Simulation summary

[rev-vdW-DF2] monoclinic CdCu₂SiSe₃Te (No. 8), (0 1 0) slab, 12.3 Å thick layer: ionization energy = 5.4 eV
[DFT (r2SCAN)] tetragonal PdPtCoV (No. 119), Ir substitutional on Co (Ir_Co), site fraction 1/8 (remark: doubtful): density of states within about 0.4 eV of the Fermi level = 0.690 states/eV per atom, spin polarisation near the Fermi level = -52.53 %, net spin moment of the cell = 1.812 μB, largest spin moment on one atom = 1.935 μB
[r2SCAN+D3(BJ)-ATM] chalcopyrite copper indium ditelluride, Zr substitutional on Cu (ZrCu), site fraction 1/8 (remark: doubtful): substitution energy = 0.7 eV
[r2SCAN+D3(BJ)] SiTe (Cmc21), S substituting for Te, 12.5% S: lattice constant a = 3.759 Å, lattice constant b = 14.79 Å, lattice constant c = 4.040 Å, mean distance from the doped site to its 2 nearest neighbours = 2.176 Å, change in volume per atom = -2.009 %
[SOGGA] trigonal ScK₂CsP₂O₈ (No. 164), neutral interstitial H atom (Hᵢ), supercell of 28 atoms (remark: doubtful): net spin moment of the cell = 0.058 μB, largest spin moment on one atom = 0.047 μB
[hybrid DFT (HSE06)] monoclinic Ga₅In₃As₈ (No. 6): computed widest gap near the Fermi level = 0.756 eV, computed gap between filled and empty levels = 0.756 eV
[DFT (r2SCAN)] monoclinic Ni₃La₂Si₂ (No. 12), (1 1 0) slab, 10.4 Å thick layer: mean distance to the nearest neighbour = 2.445 Å, distance between the film's outermost nuclei = 9.520 Å, shortest distance between two atoms = 2.232 Å
[DFT (r2SCAN)] Pb3Sn2S2Se3 (R3m): computed band gap = 0.2 eV
[HISS] rhombohedral W₈LaC₉ (No. 160), small pair separation: density of states within about 0.4 eV of the Fermi level = 0.212 states/eV per atom
[optPBE-vdW] monoclinic Pb₅SSe₂Te₂ (No. 12), (0 1 0) slab, 4.4 Å thick layer: electron affinity = 3.6 eV
[hybrid DFT (HSE06)] Pt4CuAl3 (Fmmm), (100) surface, 5.9 Å film (remark: doubtful: it includes the strain energy of another functional's geometry): surface energy = 1.8 J/m2
[DFT (PBEsol)] orthorhombic cesium tribromocuprate(II) (CsCuBr₃) (No. 20), neutral vacancy on the Cu sublattice (VCu), supercell of 40 atoms (remark: doubtful): computed gap between filled and empty levels = 0.000 eV